Calculated properties

With GGA-PBEsol, we obtain for CaGa3Ru2 in P6/mmm, hexagonal (remark: without LO-TO splitting) a highest phonon wavenumber at q = 0 (without LO–TO splitting) of 275 cm-1.
Calculations on ordered GaSb0.75P0.25 in P-43m, cubic (-1.5% uniaxial strain along [111]) with AM05+SOC yield a calculated band gap of 0.00 eV.
Calculations on AlH2N in Cm, monoclinic with rev-vdW-DF2 yield a volume per atom of 10.0 Å³/atom.
With HSE, we obtain for CsCaP in P4/nmm (at 2 GPa) a calculated lowest direct bandgap of 2.553 eV.